With DFT-r2SCAN, we obtain for Li3TaO4 (Pmn21) (+1% uniaxial strain along [001], other dimensions held) a mean distance to the nearest neighbour of 1.895 Å, a shortest distance from Li to its first shell of neighbours of 1.956 Å and a longest distance from Li to its first shell of neighbours of 2.060 Å.
With PBE+D3(BJ), we obtain for WMoS₃Se (P3m1) ((0001) biaxial strain, ε∥ = +3%, ε⊥ = 0) a mean distance to the nearest neighbour of 2.447 Å, a shortest distance from W to its first shell of neighbours of 2.435 Å and a longest distance from W to its first shell of neighbours of 2.436 Å.
With DFT-PBEsol, we obtain for Zn₅HgSTe₅ (Cm) (lattice fixed to that of Cd₅HgSTe₅) a mean distance to the nearest neighbour of 2.689 Å and a mean distance from the Zn site to its 4 nearest neighbours of 2.749 Å.
With DFT-PBEsol, we obtain for BaCaF4 (R-3m) (on the lattice of SrCaF4) a mean distance to the nearest neighbour of 2.312 Å and a mean distance from the Ba site to its 8 nearest neighbours of 2.522 Å.
With PBE+D3(BJ), we obtain for TaVS₂Se₂ (P3m1) (lattice fixed to that of TaMoS₂Se₂) a mean distance to the nearest neighbour of 2.453 Å and a mean distance from the V site to its 6 nearest neighbours of 2.436 Å.
Calculations on PtAg6CuAl8 (Pmmm) (on the lattice of PtNi6CuAl8) with DFT (LDA) yield a mean distance to the nearest neighbour of 2.464 Å and a mean distance from the Ag site to its 8 nearest neighbours of 2.515 Å.
With DFT-PBEsol, we obtain for MnFeCoPd (Pmm2) (lattice fixed to that of MnFeCoNi) a mean distance to the nearest neighbour of 2.338 Å and a mean distance from the Pd site to its 12 nearest neighbours of 2.510 Å.
With DFT-PBE, we obtain for ZrSi₂O₆ (C222) (shear strain of +1.5% between the [001] and [100] directions) a mean distance to the nearest neighbour of 1.666 Å, a shortest distance from Si to its first shell of neighbours of 1.626 Å and a longest distance from Si to its first shell of neighbours of 1.633 Å.
Calculations on half-Heusler MgCuSb ((001) biaxial strain, ε∥ = +1.5%, ε⊥ = 0) with DFT-PBEsol yield a mean distance to the nearest neighbour of 2.697 Å, a shortest distance from Mg to its first shell of neighbours of 2.697 Å and a longest distance from Mg to its first shell of neighbours of 2.697 Å.
Calculations on Ni4AgCuSn2 (P4/mmm) (+0.75% shear strain between [100] and [001]) with DFT-PBE yield a mean distance to the nearest neighbour of 2.607 Å, a shortest distance from Sn to its first shell of neighbours of 2.582 Å and a longest distance from Sn to its first shell of neighbours of 3.177 Å.
With DFT (LDA), we obtain for CrNiAs (P-62m) (+1.5% uniaxial strain along [11-20], other dimensions held) a mean distance to the nearest neighbour of 2.321 Å, a shortest distance from Cr to its first shell of neighbours of 2.435 Å and a longest distance from Cr to its first shell of neighbours of 3.103 Å.
With DFT-PBE, we obtain for MnCoC₂O₆ (R3̄) ((0001) biaxial strain, ε∥ = -2.25%, ε⊥ = 0) a mean distance to the nearest neighbour of 1.460 Å, a shortest distance from O to its first shell of neighbours of 1.295 Å and a longest distance from O to its first shell of neighbours of 1.295 Å.
Calculations on CoRuCu₄ (R3̄m) (lattice fixed to that of CoNiCu₄) with DFT-PBEsol yield a mean distance to the nearest neighbour of 2.287 Å and a mean distance from the Ru site to its 8 nearest neighbours of 2.390 Å.
With DFT-r2SCAN, we obtain for Rb₂CsScF₆ (I4/m) ((110) biaxial strain, ε∥ = +2.4%, ε⊥ = 0) a mean distance to the nearest neighbour of 2.301 Å, a shortest distance from Rb to its first shell of neighbours of 2.928 Å and a longest distance from Rb to its first shell of neighbours of 2.928 Å.
With rVV10, we obtain for ottemannite tin sesquisulfide ((010) biaxial strain, ε∥ = +3%, ε⊥ = 0) a mean distance to the nearest neighbour of 2.619 Å, a shortest distance from Sn to its first shell of neighbours of 2.569 Å and a longest distance from Sn to its first shell of neighbours of 3.521 Å.
Calculations on MgZn₃S₄ (P4̄3m) ((111) biaxial strain, ε∥ = -1.5%, ε⊥ = 0) with DFT-PBE yield a mean distance to the nearest neighbour of 2.351 Å, a shortest distance from Zn to its first shell of neighbours of 2.341 Å and a longest distance from Zn to its first shell of neighbours of 2.349 Å.
Calculations on SnSiO₄ (R3̄m) (lattice fixed to that of GeSiO₄) with DFT-PBE yield a mean distance to the nearest neighbour of 1.605 Å and a mean distance from the Sn site to its 4 nearest neighbours of 1.808 Å.
Calculations on HfZrN₂ (P4/nmm) (shear strain of +3.6% between the [100] and [001] directions) with DFT-PBEsol yield a mean distance to the nearest neighbour of 2.234 Å, a shortest distance from Zr to its first shell of neighbours of 2.262 Å and a longest distance from Zr to its first shell of neighbours of 2.301 Å.
Calculations on FeNiSi2O6 (R-3) (+2% biaxial strain in the (0001) plane, other dimensions held) with DFT-PBE yield a mean distance to the nearest neighbour of 1.717 Å, a shortest distance from Ni to its first shell of neighbours of 2.162 Å and a longest distance from Ni to its first shell of neighbours of 2.162 Å.
Calculations on Ti₃MoN₂ (Imm2) ([001] axis strained by +3%, remaining dimensions unchanged) with DFT-r2SCAN yield a mean distance to the nearest neighbour of 2.051 Å, a shortest distance from N to its first shell of neighbours of 2.011 Å and a longest distance from N to its first shell of neighbours of 2.096 Å.
Calculations on ZrTaGe2 (Pmmm) (on the lattice of ZrTaSi2) with DFT-PBE yield a mean distance to the nearest neighbour of 2.669 Å and a mean distance from the Ge site to its 4 nearest neighbours of 2.669 Å.
Calculations on HZO (HfZrO₄) (P4̄m2) ((001) biaxial strain, ε∥ = +2.4%, ε⊥ = 0) with DFT-PBEsol yield a mean distance to the nearest neighbour of 2.087 Å, a shortest distance from O to its first shell of neighbours of 2.082 Å and a longest distance from O to its first shell of neighbours of 2.092 Å.
Calculations on AgAsO₂ (C2) ([001] axis strained by +1.5%, remaining dimensions unchanged) with DFT-PBEsol yield a mean distance to the nearest neighbour of 1.898 Å, a shortest distance from Ag to its first shell of neighbours of 2.295 Å and a longest distance from Ag to its first shell of neighbours of 2.619 Å.
With PBE+D3(BJ), we obtain for Ga₆TeS₂Se₃ (P321) ((0001) biaxial strain, ε∥ = -3.6%, ε⊥ = 0) a mean distance to the nearest neighbour of 2.410 Å, a shortest distance from Ga to its first shell of neighbours of 2.336 Å and a longest distance from Ga to its first shell of neighbours of 2.613 Å.